{"formula": "BaCa2(CO3)2F2", "sg": "Cmcm", "case": "S on F's site", "xc": "r2SCAN with HSE06 band edges", "(0/−) thermodynamic transition level above the valence band edge [eV]": 3.08, "(0/−) thermodynamic transition level below the conduction band edge [eV]": 3.70}
{"formula": "ilmenite-type zinc metatitanate", "sg": "R-3", "case": "titanium self-interstitial", "xc": "r2SCAN with HSE06 band edges", "remark": "further charges may be stable", "(4+/3+) thermodynamic transition level above the valence band edge [eV]": 2.72, "(4+/3+) thermodynamic transition level below the conduction band edge [eV]": 2.04, "(3+/2+) thermodynamic transition level above the valence band edge [eV]": 3.06, "(3+/2+) thermodynamic transition level below the conduction band edge [eV]": 1.71}